First-principles data

DFT-r2SCAN gives trigonal ordered Ba0.5Sr0.5AlGe [P-3m1] a wavelength (dip in reflectance) of 740 nm and a reflectance (dip in reflectance) of 29 %.
DFT-r2SCAN gives hexagonal Gd3LiSiS7 [P6_3] a magnetisation of 0.33 T.
DFT-r2SCAN predicts that orthorhombic Ni5YB2 [Immm] has an electrons per atom (filled shells, Y 4d) of 2.2, a band centre from the Fermi level (filled shells, Y 4d) of -3.08 eV, an electrons per atom (filled shells, Ni 3d) of 8.8, a band centre from the Fermi level (filled shells, Ni 3d) of -2.24 eV, an electrons per atom (filled shells, B 2p) of 2.7 and a band centre from the Fermi level (filled shells, B 2p) of -4.17 eV.
DFT-r2SCAN gives PdCu6Au [P4/mmm] a states at Fermi level with spin-orbit coupling of 0.24 per eV per atom.
DFT-r2SCAN predicts that tetragonal Zn4Cu15Ge [P4/mmm] has a mean Bader charge (Cu) of -0.06 e, a mean Bader charge (Zn) of 0.23 e and a mean Bader charge (Ge) of -0.11 e.
r²SCAN+rVV10 gives monoclinic Pa2YNa3Te6 [C2/m] a formation energy of -1.22 eV/atom.
r²SCAN+rVV10 predicts that triclinic C14H32CaN10O16 [P-1] has a formation energy of -0.66 eV/atom.
DFT-r2SCAN predicts that ScMgCuAg [F-43m] has an elastic constant (C11) of 113 GPa, an elastic constant (C12) of 69.5 GPa and an elastic constant (C44) of 49.8 GPa.
r²SCAN+U gives monoclinic NpCdCsI6 [C2] a mean Bader charge (Cs) of 0.86 e, a mean Bader charge (Cd) of 0.94 e, a mean Bader charge (Np) of 1.87 e and a mean Bader charge (I) of -0.61 e.
DFT-r2SCAN gives orthorhombic ordered Sr0.5Ca1.5Ga [Pmc2_1] an absorption of a small sphere in water (400 to 700 nm) of 28 μm²/μm³ and an absorption of a small sphere in water (700 to 1350 nm) of 6.4 μm²/μm³.
r²SCAN+U predicts that rhombohedral KFe3S2O14H6 [R-3m] has a bulk over shear modulus of 1.35, a longitudinal sound speed of 5.84 km/s, a transverse sound speed of 3.56 km/s, a mean sound speed of 3.94 km/s, a Debye temperature of 540 K and a minimum lattice thermal conductivity of 1.5 W/(m K).
DFT-r2SCAN predicts that tetragonal Pt4Rh4Mo [I4/mmm] has a volume of 14.5 Å³/atom.
DFT-r2SCAN gives rhombohedral PuCr4S8 [R-3m] a nearest neighbours (Cr–S) of 2.39 Å and a nearest neighbours (Pu–S) of 2.69 Å.
DFT-r2SCAN predicts that cubic SnYBa2O6 [Fm-3m] has a net magnetic moment of 0.10 μB/atom.
DFT-HSE06 predicts that orthorhombic WAlO4 [Cmmm] has a calculated least direct gap of 1.98 eV.
DFT-r2SCAN predicts that Ti10Sn7 [P-31m] has a log moment slope with log volume of 8.18 and a hydrostatic bulk modulus of 108 GPa.